First-principles data

Task: estimate the r²SCAN result for BaTi2As2O (space group P4/mmm).
Answer: crystal density 5.48 g/cc, energy above the convex hull of competing phases -35 meV per atom, cohesive energy per atom 5.15 eV atom⁻¹ and D(EF) 0.12 per eV per atom

Task: estimate the r²SCAN result for the (001) surface of Hf6Os4Au3 (space group I4/mmm).
Answer: E_surf 1.23 J m-2